crystal; space group; system; theory; remark; formation energy [eV]
Au₄Ag₃Bi; Pmma; v_{Ag}× center (site 3 of 3), 32-atom cell, μ_i = μ_i(pure element); r2SCAN; doubtful: the cell, or its vacuum, may be too small for this result; 0.31